Computed values

compound, space group, system, theory, remark, total spin population on the Cu atoms [electrons], total spin population on the Si atoms [electrons], total spin population on the Sn atoms [electrons]
diamond cubic Si, Fd-3m, "Sn on Si's site next to interstitial Cu, charge 0, spin 1/2, about C2v symmetry", PBEsol on HSE06 geometries, probably depends on the cell's size, 0.09, 0.90, 0.01